Computed values

crystal  symmetry  theory  result
SrMg9In3  No. 12  DFT (r2SCAN)  dNN(Mg–Mg) 2.97 Å; nearest-neighbour bond length d(Mg–In) 2.99 Å; nearest-neighbour bond length d(Sr–Mg) 3.65 Å
V5W4Mo  No. 123  DFT (r2SCAN)  nearest-neighbour bond length d(V–Mo) 2.65 Å; nearest-neighbour bond length d(V–W) 2.65 Å
BiCrF5  C2/c  r²SCAN+U  nearest-neighbour bond length d(Cr–F) 1.96 Å; nearest-neighbour bond length d(Bi–F) 2.21 Å
Co3In2Ge2  No. 12  DFT (r2SCAN)  nearest-neighbour bond length d(Co–Ge) 2.33 Å; nearest-neighbour bond length d(Co–In) 2.59 Å